Computed values

K5HBr4 (R-3m) by PET-MAD-S 1.6 (machine-learned potential) => elastic constant C44 12.54 GPa, νH 0.246, polycrystalline longitudinal elastic wave velocity vl 3.175 km s⁻¹, vt (polycrystal) 1.842 km s⁻¹, θD^el 188.6 K
Mn5 Ti4 W1 (P4/mmm) by PET-OMat-S (machine-learned potential) => elastic constant C44 51.61 GPa, νH 0.323, polycrystalline longitudinal elastic wave velocity vl 5.826 km s⁻¹, vt (polycrystal) 2.979 km s⁻¹, θD^el 419.2 K
Ag1 P1 Ru1 (F-43m) by r²SCAN => elastic constant C44 31.37 GPa, νH 0.389, polycrystalline longitudinal elastic wave velocity vl 5.140 km s⁻¹, vt (polycrystal) 2.188 km s⁻¹, θD^el 295.9 K
Cr2 N5 Ti1 Zr2 (R3m) by MACE-MPA-0 (machine-learned potential) => elastic constant C44 125.5 GPa, νH 0.295, polycrystalline longitudinal elastic wave velocity vl 7.536 km s⁻¹, vt (polycrystal) 4.065 km s⁻¹, θD^el 624.8 K
Au1 Ni5 Pt4 (P4/mmm) by PET-OMat-S (machine-learned potential) => elastic constant C44 99.52 GPa, νH 0.336, polycrystalline longitudinal elastic wave velocity vl 4.382 km s⁻¹, vt (polycrystal) 2.179 km s⁻¹, θD^el 305.7 K
As4 Ir1 Rh3 Zr4 (P-43m) by r²SCAN => elastic constant C44 75.23 GPa, νH 0.325, polycrystalline longitudinal elastic wave velocity vl 5.389 km s⁻¹, vt (polycrystal) 2.747 km s⁻¹, θD^el 344.6 K
Ga4 La1 Rh1 Si2 (P4/mmm) by PET-MAD-S 1.6 (machine-learned potential) => elastic constant C44 53.43 GPa, νH 0.292, polycrystalline longitudinal elastic wave velocity vl 4.853 km s⁻¹, vt (polycrystal) 2.630 km s⁻¹, θD^el 333.3 K
As2 Cr1 (P-6m2) by vdW-DF => elastic constant C44 40.65 GPa, νH 0.277, polycrystalline longitudinal elastic wave velocity vl 4.649 km s⁻¹, vt (polycrystal) 2.582 km s⁻¹, θD^el 321.4 K
Al1 Co7 Fe1 Ta3 (P3m1) by SevenNet-0 (machine-learned potential) => elastic constant C44 21.72 GPa, νH 0.415, polycrystalline longitudinal elastic wave velocity vl 4.725 km s⁻¹, vt (polycrystal) 1.797 km s⁻¹, θD^el 261.2 K
Hg2 Mg3 S5 (I-4m2), lattice fixed to that of Mg3Hg2Se5 by PET-MAD-S 1.6 (machine-learned potential) => elastic constant C44 26.83 GPa, νH 0.230, polycrystalline longitudinal elastic wave velocity vl 3.854 km s⁻¹, vt (polycrystal) 2.282 km s⁻¹, θD^el 248.7 K
Co1 Mo1 Pt2 (P4/mmm) by MACE-MPA-0 (machine-learned potential) => elastic constant C44 137.8 GPa, νH 0.289, polycrystalline longitudinal elastic wave velocity vl 5.204 km s⁻¹, vt (polycrystal) 2.833 km s⁻¹, θD^el 386.9 K
Al5 Co4 Hf1 (P4/mmm) by MACE-MPA-0 (machine-learned potential) => elastic constant C44 130.8 GPa, νH 0.254, polycrystalline longitudinal elastic wave velocity vl 6.597 km s⁻¹, vt (polycrystal) 3.788 km s⁻¹, θD^el 535.3 K
Ge1 S1 U1 (I4/mmm) by HSE06 (remark: doubtful) => elastic constant C44 66.98 GPa, νH 0.230, polycrystalline longitudinal elastic wave velocity vl 4.719 km s⁻¹, vt (polycrystal) 2.796 km s⁻¹, θD^el 336.9 K
Co1 Mo2 Ru1 (P4/mmm) by MACE-MPA-0 (machine-learned potential) => elastic constant C44 120.3 GPa, νH 0.330, polycrystalline longitudinal elastic wave velocity vl 6.205 km s⁻¹, vt (polycrystal) 3.124 km s⁻¹, θD^el 433.0 K
ScInSe2 (P-3m1), on the lattice of ScInTe2 by PET-MAD-S 1.6 (machine-learned potential) => elastic constant C44 10.58 GPa, νH 0.203, polycrystalline longitudinal elastic wave velocity vl 3.180 km s⁻¹, vt (polycrystal) 1.942 km s⁻¹, θD^el 202.8 K
Al4 Ta2 Zr1 (I4/mmm) by SevenNet-0 (machine-learned potential) => elastic constant C44 10.33 GPa, νH 0.420, polycrystalline longitudinal elastic wave velocity vl 4.646 km s⁻¹, vt (polycrystal) 1.726 km s⁻¹, θD^el 222.4 K
Cd2 Hg2 S1 Te3 (P3m1) by SevenNet-0 (machine-learned potential) => elastic constant C44 7.68 GPa, νH 0.393, polycrystalline longitudinal elastic wave velocity vl 2.657 km s⁻¹, vt (polycrystal) 1.115 km s⁻¹, θD^el 115.7 K
Ga1 Si1 Zr4 (I422) by PET-OMAD-S (machine-learned potential) => elastic constant C44 81.53 GPa, νH 0.255, polycrystalline longitudinal elastic wave velocity vl 5.364 km s⁻¹, vt (polycrystal) 3.078 km s⁻¹, θD^el 379.7 K
NbMo5N3 (P3m1) by PET-OMAD-S (machine-learned potential) => elastic constant C44 125.0 GPa, νH 0.323, polycrystalline longitudinal elastic wave velocity vl 6.869 km s⁻¹, vt (polycrystal) 3.515 km s⁻¹, θD^el 513.4 K
Hg1 Te2 Zn1 (P6_3mc) by PET-OMAD-S (machine-learned potential) => elastic constant C44 13.92 GPa, νH 0.346, polycrystalline longitudinal elastic wave velocity vl 3.028 km s⁻¹, vt (polycrystal) 1.468 km s⁻¹, θD^el 156.0 K
ReCo3 (P63/mmc) by SevenNet-0 (machine-learned potential) => elastic constant C44 50.02 GPa, νH 0.405, polycrystalline longitudinal elastic wave velocity vl 5.350 km s⁻¹, vt (polycrystal) 2.135 km s⁻¹, θD^el 319.8 K
Al4 Ga1 P4 Sb1 (R3m) by PET-OMAD-S (machine-learned potential) => elastic constant C44 32.44 GPa, νH 0.292, empirically predicted hardness HV 5.354 GPa, polycrystalline longitudinal elastic wave velocity vl 6.129 km s⁻¹, vt (polycrystal) 3.322 km s⁻¹, θD^el 394.6 K
Pt5PbGe (P4/mmm) by MACE-MPA-0 (machine-learned potential) => elastic constant C44 41.02 GPa, νH 0.390, polycrystalline longitudinal elastic wave velocity vl 3.720 km s⁻¹, vt (polycrystal) 1.580 km s⁻¹, θD^el 205.9 K
Fe3 Mn3 Pt2 (R-3m) by MACE-MPA-0 (machine-learned potential) (remark: not the ground state) => elastic constant C44 34.62 GPa, νH 0.405, polycrystalline longitudinal elastic wave velocity vl 4.370 km s⁻¹, vt (polycrystal) 1.747 km s⁻¹, θD^el 247.5 K